La2Ni2In in Cmmm by PBEsol => formation energy -0.4 eV/atom
AgW13Te4Se22 in R3 by r2SCAN+rVV10 => shear modulus 25 GPa, Young's modulus 60 GPa
CrZr2VN4 in Cm by r²SCAN => volume 11 Å³/atom
Sc4As3Se(010) surface in Cmmm by r²SCAN => adsorption energy of whole NH3 in r2SCAN -1.05 eV
Bi3RhLa6Se2 in C2/m by r²SCAN => volume 33 Å³/atom
L-SbOF in Pnma by an optimally tuned hybrid (PBE-based, with a spin-orbit correction) => calculated excess of the least direct gap over the band gap, by the optimally tuned hybrid 0.36 eV
Tl3InP4O16 in P2/m by r2SCAN+rVV10 => volume 13 Å³/atom
Na3TeF in Pm-3m by r²SCAN => volume 20 Å³/atom
Pb4Ca3Se7 in R3 by r2SCAN+rVV10, without spin-orbit coupling, at 300 K => density-of-states mass of the electrons 0.89 mₑ, density-of-states mass of the holes 1.72 mₑ
PtTe2(0001) surface in P-3m1 by r²SCAN => adsorption energy of O by r2SCAN 2.27 eV, adsorption energy of OOH by r2SCAN 4.46 eV, adsorption energy of O less that of OOH by r2SCAN -2.19 eV
BiNdBa2O6 in P21/c by HSE06 (remark: 4f levels left out) => calculated band gap 3.5 eV
MoTi7Al16O40 in Pmm2 by HSE06 => volume 10 Å³/atom
NiBa2Ge2 in P21/m by r²SCAN => formation energy -0.6 eV/atom
PdHf4Zr3O16 in P1, (001) surface by r²SCAN => surface energy 1.5 J/m2
KCuU2V2O12 in P21/c by r²SCAN => bulk modulus 38 GPa
V5La4Pb6Sr2S22 in P-1 by r2SCAN+rVV10 => calculated band gap 0.5 eV
BiLa2Sb in P4/mmm by r²SCAN => formation energy -1.4 eV/atom
Al3OsLu2 in R-3m by r²SCAN => density 9.48 g/cm³, energy above competing phases 76 meV/atom, cohesive energy 5.16 eV/atom, states at Fermi level 0.63 per eV per atom
KTlIn2Ta3WO12 in P-1 by r²SCAN => volume 15 Å³/atom
LiWSbO6 in P-421m by r²SCAN => magnetic moment 0.0 μB/atom
NaCs2As(311) surface in Cmcm by r2SCAN+rVV10 (remark: perhaps lowered by a distortion) => surface energy 0.3 J/m2
Sn14Ni16Zr15Sb2 in Cm by r²SCAN => largest atomic moment 0.29 μB, magnetisation 0.00 T, size of the spin polarisation at Fermi level 0.00 %, lead of parallel spins over the best other order -7 meV per magnetic atom
Al2Ca3Ge2 in Immm by r²SCAN => density 3.05 g/cm³, cohesive energy 3.64 eV/atom, states at Fermi level 0.246 per eV per atom
pyrochlore Sn2Dy2O7 by r²SCAN => shear modulus 104 GPa, Young's modulus 264 GPa
Cd2IrRh4SiB2 in P4/mbm, H_i by r²SCAN => binding energy of one added H atom -0.91 eV, volume that one added H atom takes up 4.0 Å³, change of the cell's net moment with one H atom added 0.00 μB
Ru2LaGe2 in I4/mmm by PBEsol => formation energy -0.7 eV/atom
GeSi3 in Pmma by r2SCAN+rVV10 => shear modulus 65 GPa, Young's modulus 159 GPa
NbCa2Rb3O6 in C2/m by HSEsol => formation energy -2.5 eV/atom
Ta4CN3 in P63/mmc by PBEsol => bulk modulus 352 GPa
Ge2TeSe in R3m by r2SCAN+rVV10 => density 5.84 g/cm³, energy above competing phases 53 meV/atom, cohesive energy 3.43 eV/atom
LuV31C31H in I4mm by r²SCAN => magnetic moment 0.0 μB/atom
CuLiO2 in C2/m by r2SCAN+U+rVV10 => bulk modulus 80 GPa